Compound, System, Method, Remark, Shortest distance from the molecule's Ru to the surface's Ru [Å], Shortest distance from the molecule's C to the surface's Ru [Å], Height of the precursor's Ru above the undisturbed layer's top heavy atom [Å], Net Bader charge of the adsorbed molecule [e]
pristine Ru(0001), "bis(ethylcyclopentadienyl)ruthenium adsorbed on a full inhibitor layer of (diethylamino)trimethylsilane (bound by SiMe3(NEt2) → SiC7H18N* + ½ H2; 1.9 per nm²), less one molecule per cell,, 1.57 nm² supercell", r2SCAN+rVV10, "the inhibitors move aside, over an unknown barrier", 2.50, 2.15, -2.5, -0.48